| crystal | symmetry | system | theory | remark | result |
|---|---|---|---|---|---|
| V2PdAgS4 | P-3m1 | (11-20) surface, 7.8 Å film | PBEsol | - | magnetic moment 0.11 Bohr magnetons per atom |
| Hf-Mn-Pd compound Hf3Mn2Pd | P4/mmm, tetragonal | (110) facet, 9.0 Å thick | AM05 | - | N(E) within ~0.2 eV of EF 1.049 states/eV per atom; spin polarisation of the electronic states near the Fermi level -15.45 % |
| Zr-Ta-Nb compound ZrTa2Nb3 | P4/mmm, tetragonal | (110) facet, 9.3 Å thick | r²SCAN+SOC | doubtful: it includes the strain energy of another functional's geometry | surface energy γ 2.12 J/m^2 |
| S3 Sb4 Se3 | Pmc21, orthorhombic | freestanding sheet, 2L | SevenNet-0+D3(BJ) (machine-learned potential) | - | cleavage energy 0.54 J/m^2 |
| Co-Ni-Cu compound Co3Ni2Cu5 | P3m1, trigonal | Pd_Cu center (site 2 of 5), 5% Pd-doped | PBEsol | - | unit cell dimension a 2.487 Å; lattice constant c 20.46 Å; average distance from the dopant site to its 12 nearest neighbors 2.531 Å; relative change in volume per atom 0.975 % |
| Ti2VSi2Ge | Cmmm | (100) surface, 10.6 Å film | r2SCAN | - | theoretical band gap Eg 0.00 eV |
| indium gallium aluminum phosphide (InGaAl2P4) | Amm2, orthorhombic | In_i^0 center, supercell of 32 atoms | TASK | - | theoretical maximum gap around the Fermi energy 1.098 eV; theoretical occupied-unoccupied gap 0.000 eV |
| Al1 As7 Ga5 In2 Sb1 | Pm, monoclinic | - | SCAN+rVV10 | doubtful: it includes the strain energy of another functional's geometry | formation energy from the elements -0.29 eV/atom |
| Sn2GeSi | P-3m1 | neutral Ge-on-Sn antisite (next to 1 Ge and 3 Sn), 32-atom cell | HSE06 | - | N(E) within ~0.4 eV of EF 0.151 states/eV per atom |
| Ba-Ir-Zn-In compound BaIrZnIn | R3m, rhombohedral | - | N12 | - | N(E) within ~0.4 eV of EF 0.593 states/eV per atom |
| Ba3Sr3Ca8 | P-1 | neutral Sr vacancy (next to 4 Ba, 6 Ca and 2 Sr), 28-atom cell | r2SCAN | - | mean radial displacement of the defect's first coordination shell (positive outward) -0.043 Å; greatest distance moved by any host atom 0.492 Å |
| V4Co5 | I4/mmm | - | GAM | doubtful: it includes the strain energy of another functional's geometry | formation energy from the elements 0.06 eV/atom |